Simulation summary

We ran r2SCAN+rVV10//rev-vdW-DF2 on the reaction IrCl3* + H* → IrCl2* + HCl* on Si-terminated IrSi(011) (axes b < a < c) precovered with 12.7 H per nm² (1.57 nm² cell) (remark: the same calculation in rev-vdW-DF2 missed its lab check on clean surfaces' barriers; it may split as it lands; the layer rearranges into a higher form than its reference, and a lower one may exist; a lower path may have been missed) and found that its activation energy relative to the separately adsorbed reactants is 1.28 eV.
We ran r2SCAN+rVV10//rev-vdW-DF2 on the reaction Ru(CH2CHCHCH2)(PhEt)* + O* → Ru(cyclo[C(CHCH3)CHCHCHCHCH])(CH2CHCHCH2)* + OH* on Ru(0001) precovered with 5.0 O per nm² (1.59 nm² cell, PhEt: ethylbenzene) (remark: the same calculation in rev-vdW-DF2 missed its lab check on clean surfaces' barriers; a pose with a barely broken bond is lower; an adsorbed state may be short-lived) and found that its activation energy relative to the separately adsorbed reactants is 1.11 eV.
We ran optB88-vdW//rev-vdW-DF2 on the reaction Ir(C2H4)2(Cp)* + H* → Ir(C2H4)2* + CpH* on Ir(211) precovered with 5.5 H per nm² (1.82 nm² cell) (remark: the same calculation in rev-vdW-DF2 missed its lab check on clean surfaces' barriers; an adsorbate's ring lies on the surface, and has nearly left its metal; an earlier saddle may be higher) and found that its activation energy relative to the separately adsorbed reactants is 0.63 eV.
When the W(110) surface reaction step WF6(s) + Si(CH3)3(s) → WF5(s) + SiF(CH3)3(s), with (s) denoting an adsorbed surface species is calculated with r2SCAN+rVV10//rev-vdW-DF2 (remark: the same calculation in rev-vdW-DF2 missed its lab check; an adsorbed state has a lower form, perhaps behind a barrier; the path may rise further; a lower path, on which other bonds change too, may exist; only an estimate, as no saddle converged; further bonds break past the saddle), the activation energy relative to the separately adsorbed reactants is 0.68 eV.
When the reaction AlI3* + NiCl2* → AlClI3* + NiCl* on Al-terminated Ni2Al3(10-11) is calculated with r2SCAN+rVV10//rev-vdW-DF2 (remark: the same calculation in rev-vdW-DF2 missed its lab check; further bonds break past the saddle), the activation energy relative to the separately adsorbed reactants is 1.30 eV.
We ran optB88-vdW//rev-vdW-DF2 on the reaction ZrCp2Cl* + Al(CH3)3Cl* → Zr(CH3)Cp2Cl* + Al(CH3)2Cl* on Al-terminated D023-ZrAl3(110) (remark: the same calculation in rev-vdW-DF2 missed its lab check; a lower minimum lies just before the saddle; only an estimate, as no saddle converged) and found that its activation energy relative to the separately adsorbed reactants is 1.11 eV.
When the reaction Mo(CH2CHCH2)Cp(CO)2* + O* → Mo(cyclo[CCHCHCHCH])(CH2CHCH2)(CO)2* + OH* on Mo(110) precovered with 4.6 O per nm² (1.75 nm² cell) is calculated with rev-vdW-DF2 (remark: this method missed its lab check on clean surfaces' barriers; the barrier may be too high, as the path starts above the reactants' lowest state), the activation energy relative to the separately adsorbed reactants is 2.13 eV.
When CCHCH2CHC* + O* → CCHCHCHC* + OH* on Pt(111) is calculated with RPBE//rev-vdW-DF2, the activation energy relative to the separately adsorbed reactants is 1.35 eV.
We ran rev-vdW-DF2 on oxygen-assisted abstraction Rh(CH2CHCH2)(CO)2* + O* → Rh(CO)2* + CH2CHCH2O* on Rh(111) precovered with 7.9 O per nm² (1.01 nm² cell) (remark: this method missed its lab check on clean surfaces' barriers; the layer rearranges into a higher form than its reference, and a lower one may exist; the barrier may be too high, as the path starts above the reactants' lowest state; the search may have missed a lower arrangement of the layer; the barrier may be too low, as DFT didn't follow the whole path; DFT didn't follow the whole path) and found that its activation energy relative to the separately adsorbed reactants is 2.29 eV.
We ran rev-vdW-DF2 on the reaction Ni(EtCp)2* + H* → Ni(EtCp)* + EtCpH* on Ni/Si-terminated NiSi(010) (axes b < a < c) (EtCpH: 1-ethylcyclopentadiene) (remark: this method missed its lab check; the path may rise further; only an estimate, as no saddle converged) and found that its activation energy relative to the separately adsorbed reactants is 1.44 eV.
We ran optB88-vdW//rev-vdW-DF2 on the reaction TiF4* + H* → TiF3* + HF* on the Si/Ti-terminated Ti5Si3(0001) surface (remark: the same calculation in rev-vdW-DF2 missed its lab check; the program warned about an electronic state) and found that its activation energy relative to the separately adsorbed reactants is 2.94 eV.
When the reaction MoO(OH)* + H* → MoO* + H2O* on Si-terminated hexagonal MoSi2(10-11) is calculated with optB88-vdW//rev-vdW-DF2 (remark: the same calculation in rev-vdW-DF2 missed its lab check; the saddle is only one stage's, and another may be higher; the barrier may be far too high, as the path may not begin at the reactant's lowest pose; DFT didn't follow the whole path), the activation energy relative to the separately adsorbed reactants is 2.07 eV.